Calculated properties

zinc-blende indium phosphide, O atom occupying a P lattice site adjacent to a C atom occupying a P lattice site, charge 0, Cs symmetry, local vibrational mode: the 2nd highest of 6; r2SCAN (remark: the structure may be metastable in r2SCAN); kinetic energy distribution (KED) fraction for the C atom in the defect: 0.95; tilt of the defect C atom's oscillation direction away from ⟨110⟩: 0 °
theta-alumina, Al-site vacancy adjacent to a N atom occupying an O lattice site, charge +4, at a 3-fold site of O, Cs symmetry, local vibrational mode: the 3rd highest of 3, mostly of atoms other than the defect's N; r2SCAN (remark: the structure may be metastable in r2SCAN); fraction of the mode's kinetic energy on an O atom 1.25 Å from the defect's N (largest fraction among 3 such atoms): 0.36; mode kinetic energy fraction on O at 1.25 Å from the defect N atom (2nd highest value among 3 such neighbors): 0.35; proportion of the vibrational mode's kinetic energy carried by an O neighbour 1.25 Å away from the N of the defect (3rd greatest share of 3 such neighbours): 0.28